First-principles data

Q: What does LDA (VWN) give for intermetallic PtAl2 [Fm-3m] (fixed PtIn2 cell)?
A: The electronic density of states near the Fermi level (within about 0.2 eV) is 0.456 states/eV per atom and the avg. Fermi velocity vF is 9.210 10⁵ m/s.

Q: What does PBEsol give for intermetallic TiTaAl2 [Pmmm]?
A: The electronic density of states near the Fermi level (within about 0.2 eV) is 0.651 states/eV per atom, the avg. Fermi velocity vF is 4.097 10⁵ m/s, the modulus of rigidity (Hill average) is 70.75 GPa, the VRH Young's modulus is 182.2 GPa, the ν (Hill average) is 0.288 and the longitudinal wave velocity of the polycrystalline aggregate is 5.697 km/s.

Q: What does revPBE give for the titanium cobalt nickel silicide TiCoNiSi3 [R3m] (-1% isotropic strain within the (0001) plane)?
A: The electronic density of states near the Fermi level (within about 0.2 eV) is 0.450 states/eV per atom.

Task: estimate the PBE result for NiCuSnBi [P3m1].
Answer: electronic density of states near the Fermi level (within about 0.2 eV) 0.444 states/eV per atom